Boltzmann equation in PET-MAD, on a structure that the potential relaxed and DFT didn't run on CaTiO3 (space group R3c), temperature: 600 finished: orientationally averaged κph at T = 600 K from the BTE with MLIP force constants = 3.33 W m⁻¹ K⁻¹, largest principal value of the lattice thermal conductivity tensor at 600 K (machine learning interatomic potential, phonon BTE) = 3.44 W m⁻¹ K⁻¹, LTC in the most thermally resistive direction at 600 K from the phonon Boltzmann equation with MLIP force constants = 3.10 W m⁻¹ K⁻¹, κL,max/κL,min at 600 K (MLIP, BTE) = 1.11, MLIP-BTE average κ_lat at 600 K with no isotope scattering = 3.33 W m⁻¹ K⁻¹, MLIP-predicted mean relative line width of the phonon modes at 600 K from the Peierls-Boltzmann equation = 7.5 %